Cs<sub>2</sub>SrICl<sub>3</sub> (Pbcm, no. 57) by r²SCAN+rVV10 → formation energy -2.4 eV per atom